Calculated properties

* zinc-blende GaP in F-43m, H on P's site: r²SCAN with HSE06 band edges ε(0/2+) − E<sub>v</sub> 0.74 eV, E<sub>c</sub> − ε(0/2+) 1.52 eV
* gaseous AlMe(OMe)2⁺, doublet, cation of: dimethoxo(methyl)aluminium: ωB97X-D3(BJ) distance from central Al to ligand C 1.905 angstrom, center-to-ligand d<sub>min</sub>(Al–O) 1.648 angstrom, largest Al–O separation between centre and ligand 1.902 angstrom, smallest angle between Al–C and Al–O bonds at the same Al atom 113 degrees, θ<sub>max</sub>(C–Al–O) 146 degrees, O–Al–O interatomic angle 101 degrees
* interstitial O at the coincidence interface of Pnma NiSi(010) with two sheets of graphene, one solute atom per 1.13 nm², matched at 4:21 surface cells, rotated by 12.6°, graphene strained by 2.4% and 1%: rev-vdW-DF2 (remark: the same calculation in r2SCAN missed its lab check; an idealized interface, with no sites tried inside the graphene) Rice-Wang strengthening energy per solute atom (positive = strengthening, negative = embrittling), solute remaining on the NiSi surface -0.18 eV
* Sc at the Σ9 (221)[1-10] symmetric tilt grain boundary in fcc Cu, most stable site, one solute atom per 0.77 nm²: DFT-r2SCAN distance between the scandium solute and its closest copper neighbor 2.45 angstrom, Sc solute charge from Bader analysis 1.58 e, Voronoi atomic volume of segregated Sc 14.3 Å3
* the reaction CH2C(O)CHC(CH2)O* → CH2C(O)CHC(CH)O* + H* on Rh(111): rev-vdW-DF2 (remark: not checked against measurements) reaction energy at infinite separation of the adsorbed species 0.54 eV
* gas-phase dissociative electron attachment e⁻ + PCl2(OEt) → PCl2 + OEt⁻: B2GP-PLYP-D3(BJ)//ωB97X-D3(BJ) (remark: not checked against measurements) thermochemical threshold at 0 K 2.13 eV
* low-density a-InGaZnO<sub>4</sub> model with ρ = 5.24 g·cm⁻³, Ga atom (bonded to 4 O; 2.39 Å from the defect) at an O vacancy holding two H (charge +2; as one H on metal and a hydroxyl; the missing O was bonded to 2 In and 2 Zn; nearest metals Zn at 1.9 Å, Zn at 2.0 Å, In at 2.3 Å, In at 2.7 Å and Ga at 3.5 Å): DFT-r2SCAN (remark: such values missed their lab check; a learned potential made the glass) ⁷¹Ga quadrupolar coupling constant C_Q 13.2 MHz, asymmetry parameter of the nuclear quadrupole interaction 0.45
* loss of one H atom from adsorbed AlH(CH<sub>3</sub>)<sub>2</sub> to the surface, forming Al(CH<sub>3</sub>)<sub>2</sub>* and H*, on Al-terminated Al<sub>3</sub>Ta(110): harmonic transition-state theory on rev-vdW-DF2 (remark: this method missed its lab check on barriers) log10 k<sub>fwd</sub> (s⁻¹) at 200 °C 7.3, log10 k<sub>fwd</sub> (s⁻¹) at 300 °C 8.5, log10 k<sub>fwd</sub> (s⁻¹) at 400 °C 9.4, log10 of the fraction of gas-phase collisions with the surface that lead to reaction at 300 °C 0.0
* gaseous Al(NEtMe)3, name: tris(ethylmethylamido)aluminium: B2GP-PLYP-D3(BJ)//ωB97X-D3(BJ) (remark: not checked against measurements) adiabatic ionization energy 7.33 eV
* polar orthorhombic Pca21 phase of HfO<sub>2</sub> in which yttrium replaces 12.5% of the cations, filling consecutive cation planes normal to c one at a time, and 3.12% of the oxygen atoms are removed for charge balance, unstrained Hf<sub>28</sub>Y<sub>4</sub>O<sub>62</sub> supercell: DFT-HSE06 (remark: not checked against measurements; a more distorted form of the stress-free polar phase is lower) a-axis lattice constant 5.246 angstrom, lattice parameter b 5.080 angstrom, lattice constant c 5.112 angstrom
* alpha-Al2O3 in R-3c, La on Al's site, charge +2, spin 1, about C1 symmetry, nucleus: Al with 5 O at 1.78 to 2.01 Å, 2.25 Å from the atom with the most spin, mean of 2 alike: DD-PBE0 on HSE06 geometries e²qQ/h of ²⁷Al -8.06 MHz, site spin magnetisation (Voronoi-cell integration) -0.007 electrons
* Mo native oxide, modeled as a-MoO<sub>3</sub> with 4.1 OH/nm², reaction O-[C6H11]* + MoCl5 → O-MoCl4* + [C6H11]Cl at a full inhibitor layer of 3-hexyne (bound by hexyne + H* → C6H11*; 2.7 per nm²), less one molecule per cell,, cell footprint 1.46 nm²: r²SCAN+rVV10 (remark: not checked against measurements; one patch of a glass that a learned potential made) overall energy change of reaction from isolated reactants to isolated products 0.36 eV